First-principles data

ωB97M-V//r2SCAN+rVV10 gives the reaction Ni(OH)* + Cl* + H2O(g) → Ni(OH)2* + HCl(g) at a top Ni atom (originally bonded to 5 Cl) on NiCl2(10-14) (1.44 nm² cell) (remark: not checked against measurements) a reaction energy for uptake of the ligand of 0.35 eV.
ωB97M-V//r2SCAN+rVV10 gives the reaction Zr(NH2)2* + F* + NH3(g) → Zr(NH2)3* + HF(g) at a top Zr atom (originally bonded to 6 F) on β-ZrF4(100) slab (in-plane supercell area: 1.54 nm2) (remark: not checked against measurements; a state may be metastable) a reaction energy for uptake of the ligand of 0.98 eV.